Calculated properties

r2SCAN ΔSCF on r2SCAN+rVV10 geometries predicts that a surface Mg atom (bonded to 5 O; 2.2 Å below the adsorbate-free surface's top heavy atom) beside intact adsorbed ZrCl4 on MgO(100) (clean surface) (coverage 0.71 per nm²) (remark: its lab check passed, but had no case like this; a bond of the surface opens) has a Mg 2p3/2 core-level shift with respect to the substrate line of 0.48 eV, an initial-state contribution to the Mg 2p3/2 core-level shift relative to the substrate peak of 0.50 eV and a final-state contribution to the Mg 2p3/2 core-level shift relative to the substrate peak of -0.02 eV.